Crystal; Symmetry; System; Theory; Remark; Result; experiment
monoclinic Ru₄CoIr₇; C2; -; PBEsol; -; calculated energy gap 0.0 eV; -
tetragonal TiAl₃N₄; I4/mmm; (100) surface, 8.2 Å slab; PBEsol; -; work function φ 2.3 eV; -
Cd3HgSeTe3; P1; Bi substituting for Cd (site 3 of 3), 1 in 12; LDA; -; "calculated largest spacing between adjacent energy levels near the Fermi level 0.232 eV; calculated HOMO-LUMO gap 0.000 eV"; -
HfO2; P42/nmc; (101) surface, 8.8 Å film; HSE06; -; calculated energy gap 6.0 eV; bulk HfO2 (phase not stated): band gap 5.5 eV (approximate)
LaScC; Pmmn; neutral C vacancy, 36-atom cell; HSEsol; doubtful: the average over energy may be far from the value at the Fermi level itself, and can even change the other way; DOS near E_F (about ±0.4 eV) 0.627 states/eV per atom; -
scheelite-type ScVO₄; I4₁/a; (001) surface, 10.6 Å slab; PBEsol; -; IP 7.7 eV; -
rosiaite (PbSb₂O₆); -; -; MACE-MPA-0 (machine-learned potential); -; "isotropic shear modulus μ (Hill approximation) 43.26 GPa; isotropic Young's modulus in the Voigt–Reuss–Hill (VRH) scheme 111.5 GPa; C11 202.8 GPa; C12 90.24 GPa; C13 45.81 GPa; C33 96.79 GPa"; -
tetragonal InAl₃P₄; P4̄m2; neutral In on the Al site (In_Al) (site 1 of 4), vs. pure elements, 32 atoms/cell; r²SCAN; -; defect formation energy 0.8 eV; -